Compound & Symmetry & Theory & Result \\
\hline
SrBeGe & P63/mmc & DFT-r2SCAN & G-modulus 49 GPa; E-modulus 114 GPa \\
Fe7O7(OH)5 & Cm & r2SCAN+U+rVV10 & energy gain ΔE of the lowest spin order identified, collinear or noncollinear, vs. the candidate's own order 4.9 meV per magnetic atom; frozen-geometry noncollinear (NCL) energy gain 3.0 meV per magnetic atom; noncollinear stabilization energy relative to the most stable collinear configuration 4.3 meV per magnetic atom; E$_{FM}$ − E$_{min}$ (minimum over collinear and non-collinear orders) 132 meV per magnetic atom \\
MgCoFe2Mo2O8 & C2/m & r2SCAN+U & mean atomic volume 11.3 A^3/atom \\
Ga2 O3 Ta1 & Pc & DFT-r2SCAN & crystallographic density D$_{x}$ 7.30 g cm⁻³; E$_{hull}$ (compound itself excluded from the hull) 62 meV atom⁻¹; cohesion energy 5.73 eV per atom; N(E$_{F}$) 0.10 per eV per atom \\